DFT results

| Compound | Symmetry | Theory | Remark | ΔE_mix vs. P-4m2 Cs2MgCdP2 and P-4m2 Cs2MgCdAs2 [meV per atom] |
|---|---|---|---|---|
| ordered CsMg0.5Cd0.5As0.5P0.5 | I2_12_12_1 | PBEsol+D3 | doubtful: it includes the strain energy of another functional's geometry | 2.330 |
| ordered CsMg0.5Cd0.5As0.75P0.25 | Fmm2 | WC | doubtful: it includes the strain energy of another functional's geometry | 1.651 |